{"formula": "SF6 adsorbed on bare Rh(111)", "case": "coverage 1.01 per nm², reacted: split into SF3 (on Rh) and 3 × F (on Rh), 3 S-F bonds opened", "xc": "rev-vdW-DF2", "remark": "the same calculation in r2SCAN+rVV10 missed its lab check; other products may be lower", "energy change on reactive adsorption of the gas-phase molecule (negative if exothermic) [eV]": -1.86}
{"formula": "NH3 on Ru(0001) precovered with 1.3 ethylbenzene molecules per nm²", "case": "1.59 nm² cell, PhEt: ethylbenzene", "xc": "rev-vdW-DF2", "d_min(N–Ru), adsorbate N to surface Ru [angstrom]": 2.20, "N-H bond length of the adsorbed species [angstrom]": 1.02}